r2SCAN+rVV10 gives AgSbSe2 (Pnma) a volume of 26.4 Å³ per atom.